crystal	space group	system	method	remark	substitution energy E_sub [eV]
ZrTaCo₄	F4̄3m, no. 216	aluminum on the cobalt site (AlCo), 1 in 16	r²SCAN	-	-0.70
Li₄CuNBr₂	Immm, no. 71	tellurium on the bromine site (TeBr), 1 in 10	r²SCAN+D3(BJ)	-	1.68
In₅GaP₆	P1, no. 1	silicon on the phosphorus site (SiP) (site 2 of 3), 1 in 18	r²SCAN+SOC	-	1.93
GeBi4Te7	P-3m1	Se substituting for Te (site 3 of 4), 1 in 21	MACE-MPA-0 (machine-learned potential)	doubtful: it includes the strain energy of another functional's geometry	-0.10
Co₃B₂O₆	Pnnm, no. 58	copper on the cobalt site (CuCo) (site 1 of 2), 1 in 12	HSE06	not the ground state	1.81
V₅S₈ (pentavanadium octasulfide)	C2/m, no. 12	chlorine on the vanadium site (Cl_{V}) (site 3 of 3), 1 in 10	PBEsol	-	4.89
Heusler FeCo2Ge	Fm-3m	In substituting for Fe, 1 in 8	PET-OMat-S (machine-learned potential)	-	1.30
CsCaAt₃	P6₃/mmc, no. 194	barium on the cesium site (BaCs), 1 in 6	r²SCAN	doubtful: a reported test of magnetic order or of stability may not show what is said of it	1.67
Ru2Al3	I4/mmm	Bi substituting for Al (next to 6 Al and 8 Ru), 1 in 15	HSE06	doubtful: it includes the strain energy of another functional's geometry	2.68
NiAs-type niobium monosulfide	-	tellurium on the sulfur site (TeS), 1 in 18	SCAN+rVV10	doubtful: it includes the strain energy of another functional's geometry	2.53
La₂Rh₃Ge	P6₃/mmc, no. 194	antimony on the germanium site (SbGe), 1 in 6	vdW-DF-C09	doubtful: it includes the strain energy of another functional's geometry	0.12
TiO (titanium monoxide)	P6̄2m, no. 189	silver on the titanium site (AgTi) (3-fold site), 1 in 18	PBEsol	-	4.89
Ga₄Al₄As₅Sb₃	P3m1, no. 156	tin on the gallium site (SnGa) (site 2 of 4), 1 in 12	PET-OMat-S (machine-learned potential)	-	0.73
CaScGa	P4/nmm, no. 129	aluminum on the gallium site (AlGa), 1 in 8	r²SCAN	-	0.86
Pd2Te3	R-3c	I substituting for Te, 1 in 18	PET-OMAD-S (machine-learned potential)	-	0.10
Ta2NbMoSe8	P-6m2	Sb substituting for Nb, 1 in 4	optB86b-vdW	doubtful: it includes the strain energy of another functional's geometry	3.67
Sr2CaSnTe4	P2/m	Pb substituting for Sn, 1 in 4	HSE06	-	-0.50
LaHg2Zn	Fm-3m	Cd substituting for Zn, 1 in 8	PBEsol	doubtful	-0.41
Tl₃BS₃	P2₁/m, no. 11	bromine on the sulfur site (BrS) (site 2 of 2), 1 in 12	HSE06	doubtful: it includes the strain energy of another functional's geometry	1.04
K₂BaThS₄	P2/m, no. 10	antimony on the sulfur site (SbS) (next to 2 Ba, 3 K and 1 Th), 1 in 16	PBEsol	-	3.73
TiCoNiCu	F-43m	Pt substituting for Ni, 1 in 8	LDA	doubtful: it includes the strain energy of another functional's geometry	-0.57
PdPtNi₂Ge₂	P4mm, no. 99	gallium on the germanium site (GaGe) (next to 4 Ni, 1 Pd and 4 Pt), 1 in 8	optB88-vdW	doubtful: it includes the strain energy of another functional's geometry	-0.42
MnCo₄Ge₆	I4̄2m, no. 121	tin on the germanium site (SnGe) (4-fold site), 1 in 18	optB86b-vdW	doubtful: it includes the strain energy of another functional's geometry	0.56
4Hc-TaSe2	P63mc	Cd substituting for Ta (site 1 of 2), 1 in 12	BEEF-vdW	doubtful: it includes the strain energy of another functional's geometry	2.91
MnAl	Pm-3m	Zn substituting for Mn, 1 in 16	PET-OMat-S (machine-learned potential)	-	0.89
Ti4AuInC2	P-6m2	Pb substituting for In, 1 in 4	r²SCAN	-	0.31
P₂WO₈	P1̄, no. 2	sulfur on the oxygen site (SO) (site 4 of 6), 1 in 32	r²SCAN	doubtful: it includes the strain energy of another functional's geometry	3.98
CsHg	P-1	Au substituting for Hg (7-fold site), 1 in 16	r²SCAN	-	-0.18
Sr₂PdNiAs₄	Pm, no. 6	platinum on the palladium site (PtPd), 1 in 4	r²SCAN-L	doubtful: it includes the strain energy of another functional's geometry	-0.12
thortveitite-type scandium pyrogermanate	C2/m, no. 12	niobium on the germanium site (NbGe), 1 in 6	AM05	doubtful: it includes the strain energy of another functional's geometry	-1.28
AcCN2F	P21/m	Ge substituting for C, 1 in 6	SCAN+rVV10	doubtful: it includes the strain energy of another functional's geometry	3.36
rocksaline MgMoN₂	-	arsenic on the magnesium site (AsMg), 1 in 8	r²SCAN+D3(BJ)	-	6.98